Calculated properties

Calculations on tetragonal Na2BaP2 (#139) with revTPSS yield an E_f of -0.68 eV/atom.